Compound & Space group & System & Theory & Remark & Result \\
\hline
anatase TiO2 & I41/amd & point defect Ge_Ti, total spin moment of 1 μB in the +1 charge state and 0 μB in the 0 charge state & DD-r2SCAN & such values missed their lab check & vertical emission energy for radiative capture of an electron by the defect in charge state +1 1.63 eV \\
stibnite Sb2S3 & Pnma & point defect Hf_Sb, substitutional on Wyckoff letter c (multiplicity 4), sulfur coordination number 5, mean neighbour distance 2.70 Å & r2SCAN+rVV10 with HSE06 band edges & spin-orbit coupling matters here, and is left out; less sure for a partly filled d or f shell; this method missed its lab check & (+1/−1) transition level above the valence band 1.43 eV; (+1/−1) transition level below the conduction band 0.39 eV \\
single In adatom on free-standing pristine graphene under 4% biaxial tensile strain & - & - & rev-vdW-DF2 on r2SCAN+rVV10 geometries & not checked against measurements & out-of-plane migration barrier through the layer from the landing site 10.56 eV \\
SiH3Cl adsorbate on Si-terminated TaSi2(10-12) bearing 15.7 F atoms nm⁻² & - & simulation cell of 1.53 nm² in the surface plane & RPBE//rev-vdW-DF2 & the same calculation in rev-vdW-DF2 missed its lab check on clean surfaces; the surface itself rearranges; the layer rearranges into a lower form than its reference; an adsorbed state may be short-lived; it may split as it lands; the layer has a lower arrangement that the search missed; the search may have missed a lower arrangement of the layer; may include a further rebuilding of the surface & adsorption energy ΔE_ads (exothermic negative) 0.15 eV \\
amorphous Ga-Zn oxide (Ga:Zn = 1:5) & - & Ga atom (bonded to 5 O at 1.89 to 2.11 Å), defect-free, quenched sample 6 & HSE06 on r2SCAN geometries & such values missed their lab check; a learned potential made the glass; the sign means little, as η is near 1 & gallium-71 quadrupolar coupling C_Q -24.2 MHz \\
adsorbed iron cluster of 6 atoms on single-layer WS2 & - & most favorable adsorption geometry found, cluster unreacted with the surface & PBEsol & the same calculation in r2SCAN+rVV10 missed its lab check; rests on an intact structure that is metastable against reacting with the surface & fragmentation energy, N → 4 + 2 atoms, both fragments adsorbed 2.43 eV; fragmentation energy, N → 3 + 3 atoms, both fragments adsorbed 3.08 eV \\
a shorted capacitor of polar (Pca21) Hf0.5Zr0.5O2 (001) between W(110) electrodes & - & 8 cation planes thick, ordered alloy, bcc W strained to fit the film, abrupt single-domain model, polarization counted from cubic fluorite, with Pt in place of the metal of the electrode's first plane at its top interface, polarized toward the top interface & LDA on r2SCAN+rVV10 geometries & not checked against measurements; an electrode reconstructed & E_⊥ in the film (normal to the film plane, negative if opposing P) 7.4 MV/cm \\
initially bare Al(110), then modified (added F: 17.8 per nm²) & - & recoil ejection of F from the surface, kick along the outward normal to the F atom, which has 2 F-Al bonds to the surface and is outermost, 0.90 nm² cell at 0 K, one trajectory after a recoil of 10.02 eV & r2SCAN molecular dynamics & the fragment may still share charge with the slab where its flight was stopped & magnetisation integrated within the F's atomic spheres at t = 5.48 fs 0.00 μB; magnetisation integrated within the F's atomic spheres at t = 11.65 fs 0.00 μB; magnetisation integrated within the F's atomic spheres at t = 17.64 fs 0.00 μB; magnetisation integrated within the F's atomic spheres at t = 26.08 fs 0.00 μB; magnetisation integrated within the F's atomic spheres at t = 36.04 fs 0.00 μB; magnetisation integrated within the F's atomic spheres at t = 45.6 fs 0.00 μB \\
Re substituting for W in amorphous W39Si23N38 & - & site-averaged & r2SCAN & a learned potential made the glass & Re Bader charge 0.25 e; Bader atomic volume of Re 16.5 Å³; Re magnetic moment 0 μB; distance from Re to its nearest neighbor 2.07 Å \\
amorphous 3:1:1 indium-gallium-zinc oxide & - & Ga atom (bonded to 6 O at 1.92 to 2.33 Å), pristine, quenched model 8 & r2SCAN & such values missed their lab check; a learned potential made the glass & gallium-71 quadrupolar coupling C_Q 16.8 MHz; η_Q 0.17 \\
In-Ga-O in the amorphous phase (In:Ga at. ratio 1:5) & - & In atom (bonded to 5 O; to 6 O without the defect; 2.19 Å from the defect) at an O vacancy (charge 0; the missing O was bonded to 1 In and 2 Ga; nearest metals Ga at 1.5 Å, Ga at 1.7 Å, In at 2.2 Å, Ga at 3.5 Å and Ga at 3.6 Å) & r2SCAN & not checked against measurements; a learned potential made the glass; with the core hole its sign may differ & initial-state indium 1s core-electron binding energy minus its mean value in the film without defects 0.49 eV; initial-state contribution to the In 1s binding energy shift, referenced to the same atom with no defect present 0.58 eV \\
amorphous 2:3:1 indium-gallium-zinc oxide & - & O atom (bonded to 3 Ga at 1.87 to 1.95 Å), pristine, quenched model 4 & HSE06 on r2SCAN geometries & such values missed their lab check; a learned potential made the glass & ¹⁷O quadrupole coupling constant (C_Q) 5.87 MHz \\
Si(110), with one H on each top Si atom & - & ordered monolayer of the alkyne C6H10 (Si-H* + R-C≡CH → Si-CH=CHR*, R = butyl), 3.19 molecules per nm², 2 per cell & rev-vdW-DF2 & this kind of calculation missed its lab check; such tilts were far too large & mean θ_tilt (tail axis to surface normal) 66 deg \\
Ga-Zn-O in the amorphous phase (Ga:Zn at. ratio 1:1) & - & O atom (bonded to 1 Ga and 2 Zn; 3.08 Å from the defect) at interstitial H (charge -1; as a hydroxyl; nearest metals Zn at 2.4 Å, Zn at 2.5 Å, Ga at 2.6 Å, Zn at 2.7 Å and Ga at 2.9 Å) & HSE06 on r2SCAN geometries & such values missed their lab check; a learned potential made the glass; metals trap two of the electrons & ¹⁷O quadrupole coupling constant (C_Q) 4.12 MHz \\
pristine (110) facet of InP & - & reaction AsH3(g) → AsH2* + H* (dissociative adsorption; AsH2 goes to the In atom and H to the P atom) at two top atoms that face each other across a trough (bare In and bare P), periodic cell with a 1.47 nm² cross section & transition-state theory on HSE06-D3(BJ)//r2SCAN+rVV10 & r2SCAN+rVV10 missed its lab check on barriers & log10 of the first-order rate constant in s⁻¹ for barrier crossing from the adsorbed state at 400 °C 10.4; log10 of the first-order rate constant in s⁻¹ for barrier crossing from the adsorbed state at 550 °C 10.7; log10 of the first-order rate constant in s⁻¹ for barrier crossing from the adsorbed state at 700 °C 11.0 \\
reaction Rh(EtCp)(chd)* → Rh(cyclo[CH2CHCHCHCHCH])(EtCp)* + H* on Rh(111) precovered with 7.6 CO per nm² & - & 1.57 nm² cell, chd: 1,3-cyclohexadiene & harmonic transition-state theory on rev-vdW-DF2 & this method missed its lab check on clean surfaces' barriers; may be too fast, as any rise to the separated fragments isn't counted & lg(k_fwd/s⁻¹) at 200 °C 6.2; lg(k_fwd/s⁻¹) at 300 °C 7.4; lg(k_fwd/s⁻¹) at 400 °C 8.3 \\
Ti(CH3CH(CH3)O)4 + Si2H6 → Ti(CH3CH(CH3)O)3(SiH3) + SiH3OCH(CH3)2 (silylation, gas phase) & - & - & ωB97X-D3(BJ) & - & reacting Ti-O bond length in reactant 1 1.80 Å; MBO(Ti–O) for the reacting bond in the first reactant 0.97; Ti Hirshfeld charge (first reactant) 0.60 e; bond length r(Si–Si) for the reacting bond of reactant 2 2.33 Å; Mayer bond order for the Si-Si bond of the second reactant that undergoes reaction 0.95; Hirshfeld charge of the reacting Si atom in the second reactant 0.2 e \\
α-GaN & - & Li_Ga-Mg_Ga pair, total spin moment of 2 μB in the +1 charge state and 1 μB in the 0 charge state & HSE06 & the same atoms are lower as another defect; from an extrapolated curve; such values missed their lab check & structural relaxation energy of the q = +1 state from the atomic positions of the q = 0 state 0.90 eV; Huang–Rhys factor S for relaxation in charge state +1 from the geometry of charge state 0 22 \\
TiSi2 & Cmcm & Be on Ti's site, rich limits set by the pure elements or spontaneous vacancies, ignoring other compounds & PBEsol on r2SCAN geometries & not checked against measurements & dissolution energy of Be from bulk Be (Ti-rich) 3.87 eV; dissolution energy of Be from bulk Be (Si-rich) 1.86 eV \\
initially bare α-Al2O3(1-102), after replacing 0.8 O per nm² by 2 Cl each & - & reaction O(surface) + Cl2(g) → 2 Cl(surface) + 1/2 O2(g), 1.22 nm² cell & rev-vdW-DF2//r2SCAN+rVV10 & not checked against measurements & mean ΔE_rxn from zero up to this coverage -0.32 eV \\
amorphous Al2O3/amorphous InGaZnO4 heterostructure & - & O atom (bonded to 3 Al at 1.76 to 1.86 Å; 3.8 Å from the defect's centre; 4.6 Å into the amorphous Al2O3 from the interface) at an O vacancy with added 2 F (charge 0; 2.3 Å into the amorphous Al2O3 from the interface) in a stack & HSE06 & one small model of the interface & ground-state O partial charge from intrinsic atomic orbitals -0.90 e \\
HfO2 & Pca21 & N_O-Ti_Hf pair, charge 0, spin 1/2, on the O site with 3 Hf at a mean 2.10 Å, about C1 symmetry, nucleus: Ti with 1 N at 1.94 Å and 6 O at 2.03 to 2.28 Å, part of the defect, 1.94 Å from the atom with the most spin & HSE06 & not checked against measurements; this charge is never the stable one; the electron may be partly the host's own; the sign means little, as η is near 1 & quadrupole coupling constant eQV_zz/h for titanium-47 31.1 MHz; quadrupolar asymmetry parameter η_Q 0.92 \\
4H-SiC & - & migration of the Cr interstitial, path: the lowest for long-range travel within one plane, charge +1 & HSE06 & a change of spin could lower the barrier; the supercell may bias an open shell's anisotropy; not checked against measurements & lowest principal value of the migration dipole tensor, P_saddle − ⟨P_ground⟩ with the ground state averaged over its orientations (positive when it dilates the lattice) -1.6 eV; middle principal value of the elastic dipole difference between the transition state and the orientational average of the ground state, positive for expansion 5.7 eV; highest principal value of the activation elastic dipole tensor (saddle point minus orientation-averaged ground state, positive for expansion) 32.1 eV \\
the reactant complex of the gas-phase protolysis Zr(N(CH3)2)4 + CH3OH → Zr(N(CH3)2)3(CH3O) + HN(CH3)2 & - & singlet & ωB97X-D3(BJ) & - & S − S(separated reactants) at 298 K and 1 bar -163.0 J/(mol K); Hirshfeld charge of the first reactant fragment -0.20 e \\
In-Zn-O in the amorphous phase (In:Zn at. ratio 5:1) & - & O atom (bonded to 3 In and 1 Zn; 3.84 Å from the defect) at an O vacancy holding one H (charge -1; as H on metal; the missing O was bonded to 4 In; nearest metals In at 1.9 Å, In at 2.0 Å, In at 2.3 Å, In at 2.9 Å and Zn at 3.7 Å) & r2SCAN & such values missed their lab check; a learned potential made the glass; it may ionize in a larger cell; metals trap two of the electrons, and in HSE06 such forms are almost never as stable as charge +1 & ¹⁷O quadrupole coupling constant (C_Q) -1.46 MHz; η_Q 0.07 \\
interstitial O near the interface of SiO2 on Si(001) subjected to 1.5% biaxial tensile strain & - & 5.1 Å into the amorphous SiO2 from interface 2, bonded to 1 O + 1 Si at charge 0, bonded to 2 Si at charge -2, Fermi level at the VBM of Si, against O2 molecules & HISS & one site in one model; not checked against measurements & formation energy for a defect charge of 0 1.38 eV \\
MoP & P-6m2 & Sn on P's site, rich limits set by the pure elements or spontaneous vacancies, ignoring other compounds & PBEsol on r2SCAN geometries & not checked against measurements & dissolution energy of Sn from bulk Sn (Mo-rich) 1.67 eV; dissolution energy of Sn from bulk Sn (P-rich) 3.20 eV \\
zinc-blende AlP & - & point defect H_i, defect charge of -1 & PBEsol & - & H–Al interatomic distance (2 closest Al neighbours) 2.01 Å; d(H–Al) for the 3rd–4th nearest Al atoms 2.34 Å; d_NN(H–P) 2.75 Å; H–P distance (2nd to 5th nearest P atoms) 2.81 Å; d(H–P) for the 6th nearest P atom 2.88 Å \\
monoclinic ZrO2 & P21/c & Al_Zr-H_i pair, charge +1, spin 1/2, about C1 symmetry, nucleus: O with 4 Zr at 2.15 to 2.33 Å, 2.54 Å from the atom with the most spin & HSE06 & a lower, rearranged state exists & p-projected spin magnetization within the atom's PAW sphere 0.020 electrons \\
amorphous 3:2:1 indium-gallium-zinc oxide & - & O atom (bonded to 2 In and 1 Ga; 2.88 Å from the defect) at an O vacancy holding one H (charge +1; as H on metal; the missing O was bonded to 1 In, 1 Ga and 2 Zn; nearest metals Ga at 1.9 Å, Zn at 2.3 Å, In at 2.5 Å, Zn at 2.6 Å and Ga at 3.2 Å) & r2SCAN & not checked against measurements; a learned potential made the glass; includes a lasting rearrangement of the glass; without the cell's charged background, about 0.2 eV higher per unit of positive charge; with the core hole its sign may differ & initial-state oxygen 1s core-electron binding energy minus its mean value in the film without defects 0.08 eV; initial-state contribution to the O 1s binding energy shift, referenced to the same atom with no defect present 0.00 eV \\
one adsorbed iron atom at a step with a triangular microfacet (B type) on the (111) surface of copper & - & - & transition-state theory on RPBE with r2SCAN+rVV10's prefactor & the same calculation in r2SCAN+rVV10 missed its lab check on barriers & rate constant k(25 °C) per path for descent of the step by hopping 930 s⁻¹; rate constant k(100 °C) per path for descent of the step by hopping 74000 s⁻¹; rate constant k(250 °C) per path for descent of the step by hopping 1.1e+07 s⁻¹; rate constant k(400 °C) per path for descent of the step by hopping 1.7e+08 s⁻¹ \\
amorphous 1:4:1 indium-gallium-zinc oxide & - & O atom (bonded to 2 In and 2 Ga; 3.69 Å from the defect) at interstitial H (charge -1; as a hydroxyl; nearest metals Ga at 2.2 Å, Ga at 2.7 Å, Ga at 2.7 Å, Ga at 2.8 Å and In at 3.0 Å) & LAK on r2SCAN geometries & such values missed their lab check; a learned potential made the glass; metals trap two of the electrons, and in HSE06 such forms are almost never as stable as charge +1; includes a lasting rearrangement of the glass & ¹⁷O quadrupole coupling constant (C_Q) 4.07 MHz \\